Computed values

GaAs in F-43m, Cr on Ga's site at the Ga core of the 90° Shockley partial, Burgers vector 1/6⟨112⟩, line along ⟨110⟩, glide plane (111), core structure: glide set, with the double-period reconstruction, one defect per 16.0 Å of line by r²SCAN => d_NN(Cr), bulk, q = -1 2.46 Å, Lowdin charge of Cr, bulk defect in charge state -1 0.86 e, m_Hirshfeld(Cr) in the bulk, q = -1 3.57 μ_B